Simulation summary

According to PET-OMAD-S (machine-learned potential), CdCaC₄N₄S₄ in C2 has a G_Hill of 6.31 GPa, an E_Hill of 15.96 GPa, a ν_VRH of 0.263, a longitudinal sound velocity v_l (polycrystalline) of 2.874 km/s, a polycrystalline shear wave velocity of 1.629 km/s and a Debye temperature from elastic constants of 201.4 K.
At the GAM level, Al₃Ga₂InP₆ in P3m1 (remark: doubtful: it includes the strain energy of another functional's geometry) shows an E_form of -0.11 eV atom⁻¹.
According to hybrid DFT (HSE06), ordered Zn₀.₇₅Cd₀.₂₅Se₀.₂₅S₀.₅Te₀.₂₅ in Cm has an E_form of -0.79 eV atom⁻¹.
According to DFT-PBEsol, CrBaF₆ in R3̄m (-1% (0001) biaxial strain) (remark: without LO-TO splitting) has a highest optical phonon frequency at Γ of 610 1/cm.
According to optB88-vdW, Ga₂NiZr₆ in P6̄2m (P = 4 GPa) has a D(E) averaged from about 0.2 eV below to about 0.2 eV above E_F of 1.098 states/eV per atom.
According to LDA (VWN)+SOC, PdAu₂ in I4/mmm has a D(E) averaged from about 0.2 eV below to about 0.2 eV above E_F of 0.314 states/eV per atom and a Fermi velocity averaged over the Fermi surface of 8.737 10⁵ m/s.
At the mBEEF level, CdMg₂O₃ in P3̄m1 (+1.6% biaxial strain parallel to (101̄0), zero out-of-plane strain) shows a total energy per atom referenced to zero strain of 5.835 meV per atom and a half-trace of the in-plane stress tensor (compression negative) of 5.703 GPa.
According to DFT (r2SCAN), CdCaSi in P4/nmm has a mean atomic volume of 23.2 Å³ per atom.